DFT results

Task: estimate the SevenNet-l3i5 (machine-learned potential) result for Au3 Pt1(0 1 0) surface (space group C2/m) (7.1 Å slab).
Answer: surface energy per unit area 1.22 J/m^2

Task: estimate the LDA result for the (001) surface of rock-salt ZrN (space group Fm-3m) (9.1 Å film) (remark: doubtful: it includes the strain energy of another functional's geometry).
Answer: surface energy per unit area 1.92 J/m^2

Q: What does RPBE give for the (001) surface of TiNiSi2 (space group Pmmn) (9.7 Å film)?
A: The surface energy per unit area is 1.12 J/m^2.

Task: estimate the PBEsol result for A-Gd₂O₃(0001) surface (5.8 Å slab).
Answer: surface energy per unit area 0.87 J/m^2

Q: What does RPBE give for ordered Cd₀.₅Zn₀.₅Se(112̄0) surface (space group R3m) (16.8 Å slab) (remark: doubtful: it includes the strain energy of another functional's geometry)?
A: The surface energy per unit area is 0.15 J/m^2.

Q: What does PET-MAD-S 1.6+D3(BJ) (machine-learned potential) give for ordered Zr₀.₅Hf₀.₅O₂(0 1 0) surface (space group P2₁/m) (6.9 Å slab)?
A: The surface energy per unit area is 1.74 J/m^2.

Task: estimate the revPBE result for the (10-10) surface of WAl5 (space group P6322) (12.6 Å film) (remark: doubtful: it includes the strain energy of another functional's geometry).
Answer: surface energy per unit area 2.05 J/m^2

Task: estimate the PET-OMAD-S (machine-learned potential) result for the (1 1 0) facet of damiaoite (PtIn₂) (11.3 Å slab).
Answer: surface energy per unit area 0.97 J/m^2

Q: What does r²SCAN+SOC give for ordered TiSi₀.₅Ge₀.₅(0 1 0) surface (space group C2/m) (5.4 Å slab) (remark: doubtful: it includes the strain energy of another functional's geometry)?
A: The surface energy per unit area is 1.71 J/m^2.

Q: What does SevenNet-l3i5 (machine-learned potential) give for the (010) surface of Zn5SSe3Te (space group Imm2) (8.0 Å film)?
A: The surface energy per unit area is 0.31 J/m^2.

Task: estimate the EAM (force field) result for 4H-Ag(0001) surface (space group P6₃/mmc) (7.0 Å slab).
Answer: surface energy per unit area 0.62 J/m^2
When Ag (Fm-3m) is measured, the mean surface energy is 1.14 J/m².

Task: estimate the PBEsol result for NiAs-type NiBi(101̄0) surface (space group P6₃/mmc) (7.1 Å slab).
Answer: surface energy per unit area 0.89 J/m^2

Task: estimate the rev-vdW-DF2 result for As1 Nb1 P1 Ta1(0 1 0) surface (space group Imm2) (5.2 Å slab) (remark: doubtful: it includes the strain energy of another functional's geometry).
Answer: surface energy per unit area 2.79 J/m^2

Q: What does PBEsol give for Pd1 Pt1 Si2(1 0 0) surface (space group Pmn2₁) (3.6 Å slab) (remark: doubtful: it includes the strain energy of another functional's geometry)?
A: The surface energy per unit area is 1.42 J/m^2.

Q: What does PBEsol give for C1 Ge1 Si2(1 0 0) surface (space group Pmn2₁) (9.7 Å slab)?
A: The surface energy per unit area is 0.71 J/m^2.

Q: What does LDA give for K2 S1(1 1 1) surface (space group Fm3̄m) (17.0 Å slab) (remark: doubtful: it includes the strain energy of another functional's geometry)?
A: The surface energy per unit area is 0.25 J/m^2.

Q: What does LDA give for Zn1 Zr2(1 0 0) surface (space group I4/mmm) (6.6 Å slab) (remark: doubtful: it includes the strain energy of another functional's geometry)?
A: The surface energy per unit area is 1.98 J/m^2.

Task: estimate the PBE result for ordered Ga₀.₅Al₀.₅Sb(112̄0) surface (space group R3m) (8.7 Å slab) (remark: doubtful: it includes the strain energy of another functional's geometry).
Answer: surface energy per unit area 0.52 J/m^2

Task: estimate the PET-OMAD-S (machine-learned potential) result for C2 Nb1 Si1(112̄0) surface (space group P6₃mc) (8.0 Å slab).
Answer: surface energy per unit area 1.86 J/m^2

Q: What does PBEsol give for the (110) surface of FeCo3 (space group Pmmm) (8.0 Å film)?
A: The surface energy per unit area is 2.52 J/m^2.

Task: estimate the PET-OMat-S (machine-learned potential) result for ordered Mg₀.₅Zn₀.₅O(112̄0) surface (space group R3m) (9.7 Å slab).
Answer: surface energy per unit area 1.12 J/m^2

Task: estimate the PBE result for orthorhombic Ca₃NAs(0 0 1) surface (6.7 Å slab) (remark: doubtful: it includes the strain energy of another functional's geometry).
Answer: surface energy per unit area 0.88 J/m^2

Task: estimate the LDA result for fluorite-type CoSi₂(1 1 1) surface (12.4 Å slab) (remark: doubtful: it includes the strain energy of another functional's geometry).
Answer: surface energy per unit area 1.75 J/m^2

Q: What does revPBE give for Al1 As1 Ga2 P2(1 0 0) surface (space group I4̄m2) (7.8 Å slab) (remark: doubtful: it includes the strain energy of another functional's geometry)?
A: The surface energy per unit area is 0.62 J/m^2.